DFT results

Crystal  Symmetry  Method  Remark  ΔH_f [eV/atom]
PdNiSi2  Pmm2, #25  SevenNet-0 (machine-learned potential)  doubtful: it relaxed to a cell whose proportions differ from the given one's by over 8%  -0.44
WSe3  P21/c  GGA-PBE  -  -0.13
Ta3ZrC4  Cmmm  WC  doubtful: it includes the strain energy of another functional's geometry  -0.77
Li3Al  I4/mmm, #139  rSCAN  doubtful: it includes the strain energy of another functional's geometry  -0.08
CsRbH2  P4/mmm, #123  PET-OMAD-S (machine-learned potential)  -  -0.18
SrZnF4  Cmc21  PET-MAD-S 1.6 (machine-learned potential)  -  -3.43
Ba2BiNbO6  P4/mmm, #123  DFT-LDA  doubtful: it includes the strain energy of another functional's geometry  -2.73
Er2Ni2AlGe4  Cmce, #64  GGA-PBE  -  -0.54